Calculated properties

According to DD-PBE0 on HSE06 geometries, a complex of Cd at the Ga position and a F interstitial defect in alpha-GaN (charge -1, spin 1/2, about C1 symmetry, nucleus: Ga with 4 N at 1.93 to 1.95 Å, 4.54 Å from the atom with the most spin) has a CQ(⁶⁹Ga) of -5.22 MHz and an integrated spin magnetization in the atom's Voronoi volume of 0.007 electrons.